r²SCAN predicts that ordered Mo1.5W0.5O3 [R3, #146] has a density of 8.991 g/cm³, a mean distance to the nearest neighbour of 2.050 Å, a lattice constant a of 4.636 Å, a lattice constant c of 16.90 Å, a mean distance from Mo to its 6 nearest neighbours of 2.096 Å and a mean distance from W to its 6 nearest neighbours of 2.076 Å.